[DFT (PBE)] RuRhAl2 intermetallic (Fm-3m), lattice fixed to that of RuCoAl2: lowest optical phonon at the zone centre (negative if imaginary) = 236.7 cm⁻¹
[MACE-MPA-0+D3(BJ) (machine-learned potential)] B6As5N (P31m): lowest optical phonon at the zone centre (negative if imaginary) = 147.5 cm⁻¹
[DFT (PBE)] hafnium orthosilicate (P-4m2), lattice fixed to that of HfTiO4: lowest optical phonon at the zone centre (negative if imaginary) = -213.1 cm⁻¹
[DFT (PBE)] CsKF2 (P4/mmm): lowest optical phonon at the zone centre (negative if imaginary) = -27.11 cm⁻¹, mean electronic relative permittivity = 2.136
[PET-OMat-S (machine-learned potential)] chalcopyrite lithium selenogallate: lowest optical phonon at the zone centre (negative if imaginary) = 72.11 cm⁻¹
[DFT (PBEsol)] cadmium cobalt oxide CdCoO2 (P-4m2) (remark: not the ground state): lowest optical phonon at the zone centre (negative if imaginary) = 89.95 cm⁻¹
[PET-MAD-S 1.6+D3(BJ) (machine-learned potential)] ordered CsPbCl1.5Br1.5 (Pmm2): lowest optical phonon at the zone centre (negative if imaginary) = -45.65 cm⁻¹
[DFT (PBEsol)] CdSnO3 (R3c): lowest optical phonon at the zone centre (negative if imaginary) = 94.87 cm⁻¹
[r2SCAN meta-GGA] Ga3PSb2 (Imm2), (010) biaxial strain, ε = -3.6%: lowest optical phonon at the zone centre (negative if imaginary) = 55.80 cm⁻¹
[PET-OMAD-S+D3(BJ) (machine-learned potential)] ScB7N8 (Cm): lowest optical phonon at the zone centre (negative if imaginary) = 106.4 cm⁻¹
[DFT (PBE)] ordered Hg0.5Zn0.5Se0.5Te0.5 (R3m), (0001) biaxial strain, ε = +2.4%: lowest optical phonon at the zone centre (negative if imaginary) = 29.23 cm⁻¹
[GFN1-xTB (tight binding)] SiGe5 (I-4m2), at 1.5 gigapascals: lowest optical phonon at the zone centre (negative if imaginary) = 58.10 cm⁻¹
[DFT (PBEsol)] β-silicon nitride (P63/m): lowest optical phonon at the zone centre (negative if imaginary) = 174.4 cm⁻¹
[DFT (PBEsol)] magnesium nickel oxide MgNiO2 (R-3m): lowest optical phonon at the zone centre (negative if imaginary) = 235.1 cm⁻¹
[PET-MAD-S 1.6 (machine-learned potential)] PbGe2Te3 (P-3m1): lowest optical phonon at the zone centre (negative if imaginary) = -69.97 cm⁻¹
[DFT (PBEsol)] Nowotny–Juza lithium zinc phosphide, ε_[001] = +0.5%, uniaxial: lowest optical phonon at the zone centre (negative if imaginary) = 236.4 cm⁻¹, mean electronic relative permittivity = 10.01, long-wavelength refractive index (mean over directions) = 3.164